Computed values

Formula & Space group & System & Method & Result \\
\hline
RbCl$_3$ & No. 140 & - & r²SCAN+rVV10 & pressure coefficient of the mean refractive index 67.02 10⁻³ per GPa; maximum M$_2$ (longitudinal acoustic mode) 270.83 10⁻¹⁵ s³/kg; largest Brillouin scattering figure of merit n⁷p²/ρv 5697 10⁻⁹ m² s/kg \\
Sn$_2$Ca & No. 63 & - & r2SCAN & integrated solar absorptance A$_{sol}$ of an optically flat surface 25 %; −ε$_1$/ε$_2$ at 250 nm 0.67; R at 250 nm 51 %; T$_{vis}$ (daylight, 10 nm thick film) 35 % \\
RbCs$_2$SbO$_3$ & No. 4 & temperature: 300 & Boltzmann equation in PET-MAD, on a structure that the potential relaxed and DFT didn't & Tr(κ$_L$)/3 at 300 K (BTE, ML interatomic potential) 0.50 W m-1 K-1; largest principal value of the lattice thermal conductivity tensor at 300 K (machine learning interatomic potential, phonon BTE) 0.54 W m-1 K-1; LTC in the most thermally resistive direction at 300 K from the phonon Boltzmann equation with MLIP force constants 0.48 W m-1 K-1; lattice thermal conductivity anisotropy ratio κ$_{max}$/κ$_{min}$ at 300 K (BTE, machine-learned potential) 1.12; Tr(κ$_L$)/3 of the isotope-pure crystal at 300 K from the phonon Boltzmann equation with an ML interatomic potential 0.50 W m-1 K-1; mode-averaged relative phonon linewidth ⟨Γ/ω⟩ (MLFF + BTE, 300 K) 7.0 % \\
AlGaB & No. 164 & - & r2SCAN & ρ$_{calc}$ 4.69 g/cm³; energy relative to competing phases 85 meV/atom; cohesive energy per atom 4.15 eV/atom; D(E$_F$) 0.22 per eV per atom \\
MoHgO$_4$ & No. 15 & - & G0W0 with spin-orbit coupling & theoretical electronic band gap 3.94 eV \\
MoGeSi & No. 129 & - & r2SCAN & electron-phonon resistivity at 300 K 14.9 μΩ-cm \\
Al$_3$Ba$_4$NaN$_6$ & No. 229 & - & r2SCAN & enthalpy of formation -0.57 eV/atom \\
W$_4$LuNa$_5$O$_{16}$ & No. 12 & - & LDA & optical dielectric constant 3.11; frequency of the lowest Γ-point optical mode 51 1/cm; highest zone-centre vibrational frequency including the LO shift 998 1/cm \\
ThCoIr2Si2 & Cmmm & - & r2SCAN & net spin moment 0.00 μB per atom \\
MgAl2Ge2 & P-3m1 & - & PBEsol & electron-phonon resistivity at 300 K 64.4 μΩ-cm \\
AgCaP & No. 189 & - & r2SCAN & ρ$_{calc}$ 4.98 g/cm³; energy relative to competing phases -21 meV/atom; cohesive energy per atom 3.66 eV/atom; D(E$_F$) 0.00 per eV per atom \\
BaO & No. 194 & - & r2SCAN & hole effective mass in the heaviest direction 1.69 m_0; energy separation between the highest and second-highest valence bands at the VBM k-point 0.53 eV; minimum interband spacing to the next-higher band over near-edge electron states 2.47 eV; minimum VB1–VB2 splitting over states near the VBM 0.16 eV; energy separation between the CBM and the opposite-spin conduction band edge 0.00 eV; abs(E$_v$↑ − E$_v$↓) 0.00 eV \\
BiCaI & No. 129 & - & r²SCAN+rVV10 & smallest principal value of ħω_p 0.46 eV; integrated solar absorptance A$_{sol}$ of an optically flat surface 43 %; −ε$_1$/ε$_2$ at 633 nm 0.21; R at 633 nm 65 % \\
ZnW$_2$Ti$_3$ & No. 164 & - & r2SCAN & ρ$_{calc}$ 10.20 g/cm³; energy relative to competing phases 137 meV/atom; cohesive energy per atom 5.23 eV/atom; D(E$_F$) 0.96 per eV per atom \\
SnCdLi$_2$Te$_4$ & No. 82 & - & r²SCAN+rVV10 & mean atomic volume 32.6 Å^3/atom \\
NbS$_2$Cl$_2$ & No. 2 & - & r²SCAN+rVV10 & net spin moment 0.00 μB per atom \\